Calculations on the dissociation step *Al(CH3)3 → *Al(CH3)2 + *CH3 on Cl/Mo(110) with 8.0 Cl atoms per nm² already on the surface (1.12 nm² cell) with RPBE//rev-vdW-DF2 (remark: the saddle has no imaginary mode on a rigid slab; the layer rearranges into a higher form than its reference, and a lower one may exist; the reactant is unbound in this method, so this means little) yield an activation barrier from the adsorbed reactant of 1.78 eV.

With optB88-vdW//rev-vdW-DF2, we obtain for the reaction Ru(EtCp)(dmpd)* → Ru(dmpd)* + (EtCp)* on Ru(0001) precovered with 7.5 NH per nm² (1.59 nm² cell, dmpd: 2,4-dimethylpentadienyl) (remark: the same calculation in rev-vdW-DF2 missed its lab check on clean surfaces' barriers; the layer has a lower arrangement that the search missed; DFT didn't follow the whole path) an activation barrier from the adsorbed reactant of 1.63 eV and an energy of the transition state relative to the gas-phase reactant of 0.56 eV.

With r²SCAN+rVV10//rev-vdW-DF2, we obtain for *Ir(CH2CHCH2)3 → *Ir(CH2CHCH2)2(CH2CHCH) + *H on CH2CHCH2*-precovered Ir(111), 3.1 CH2CHCH2* nm⁻² (1.61 nm² cell) (remark: the same calculation in rev-vdW-DF2 missed its lab check on clean surfaces' barriers; the barrier may be far too high, as the path may not begin at the reactant's lowest pose) an activation barrier from the adsorbed reactant of 0.55 eV.

With r²SCAN+rVV10//rev-vdW-DF2, we obtain for Al(CH2CHCH2)(CH3)(ads) → Al(CH3)(ads) + CH2CHCH2(ads) on NiAl(100) with Al termination (remark: the same calculation in rev-vdW-DF2 missed its lab check; the top lies below the separated reactants or products) an activation barrier from the adsorbed reactant of -0.04 eV.

Calculations on the reaction Rh(CH2CHCH2)3* → Rh(CH2CHCH2)2(CH2CHCH)* + H* on Rh(111) precovered with 12.7 H per nm² (1.57 nm² cell) with rev-vdW-DF2 (remark: this method missed its lab check on clean surfaces' barriers; an adsorbed state may be short-lived) yield an activation barrier from the adsorbed reactant of 0.57 eV.

With optB88-vdW//rev-vdW-DF2, we obtain for the reaction CH2N* → CH2* + N* on Pt(111) (remark: the same calculation in rev-vdW-DF2 missed its lab check) an activation barrier from the adsorbed reactant of 1.76 eV.

With optB88-vdW//rev-vdW-DF2, we obtain for AlHI* → AlI* + H* on Al/Cu-terminated η2-CuAl(001) (axes b < c < a) (remark: the same calculation in rev-vdW-DF2 missed its lab check) an activation barrier from the adsorbed reactant of 0.71 eV.

With RPBE//rev-vdW-DF2, we obtain for the reaction Ni(EtCp)2* → Ni(cyclo[C(CHCH3)CHCHCHCH])(EtCp)* + H* on Ni/Si-terminated NiSi(111) precovered with 2.6 N(CH3)2 per nm² (1.54 nm² cell) (remark: the reactant is unbound in this method, so this means little) an activation barrier from the adsorbed reactant of 1.02 eV.